DFT results

compound; case; functional; remark; Bader charge of Mo (ground state) [e]; Bader charge of Mo (with the core hole, counting its charge) [e]; range of the initial-state Mo 3d5/2 shifts over the like atoms (highest less lowest) [eV]
clean Mo(110); "surface Mo atom (bonded to 10 Mo, and to B of the adsorbate; level with the adsorbate-free surface's top heavy atom; one of 2 alike) beside reacted BCl3 (split into BCl (on Mo) and 2 × Cl (on Mo)), at a coverage of 0.89/nm²"; r²SCAN on r²SCAN+rVV10 geometries; other products may be lower; 0.10; -0.38; 0.19